DFT results

With HSE06 on r2SCAN geometries, we obtain for a Ga atom (bonded to 5 O; 3.19 Å from the defect) at an O vacancy with one H 3.0 Å away (charge -1; as H on metal; the missing O was bonded to 3 Ga; the metals nearest to the vacant site are Ga at 1.4 Å, Ga at 1.7 Å, Ga at 2.2 Å, Ga at 3.5 Å and Ga at 3.5 Å) in amorphous ternary oxide containing indium and gallium in a mole ratio of 1 to 5 (remark: such values missed their lab check; a learned potential made the glass; metals trap two of the electrons, and in HSE06 such forms are almost never as stable as charge +1; includes a lasting rearrangement of the glass; the sign means little, as η is near 1) a ⁷¹Ga quadrupole coupling constant (C_Q) of 7.1 MHz.
With r2SCAN meta-GGA, we obtain for a Ga atom (bonded to 4 O at 1.80 to 1.90 Å) in amorphous ternary oxide containing gallium and zinc in a mole ratio of 5 to 1 (defect-free, quenched sample 6) (remark: such values missed their lab check; a learned potential made the glass; the sign means little, as η is near 1) a ⁷¹Ga quadrupole coupling constant (C_Q) of -11.6 MHz and a η (EFG) of 0.95.
With r2SCAN meta-GGA, we obtain for a Ga atom (bonded to 4 O at 1.81 to 1.86 Å) in amorphous ternary oxide containing gallium and zinc in a mole ratio of 2 to 1 (defect-free, quenched sample 6) (remark: such values missed their lab check; a learned potential made the glass) a ⁷¹Ga quadrupole coupling constant (C_Q) of 18.6 MHz and a η (EFG) of 0.46.